Computed values

crystal, symmetry, method, result
triclinic Rb7NaZn2O6, P-1, r2SCAN, gap slope with pressure 121 meV/GPa; calculated gap slope with log volume -3.63 eV; calculated least direct gap slope with log volume -3.89 eV; hydrostatic bulk modulus 29.9 GPa
monoclinic Sr4Bi2O, P21/m, r²SCAN+rVV10, hole mass (at 7° from [10−1]) 0.17 m_e; hole mass (at 21° from the normal to the bc plane) 1.4 m_e; hole mass (along b) 1.8 m_e
HfCo4B4, P42/n, r2SCAN, resistivity times mean free path along worst axis 79.7 ×10⁻¹⁶ Ω m²
tetragonal Ca3Cu2O4Cl2, I4/mmm, r²SCAN+U, volume 14 Å³/atom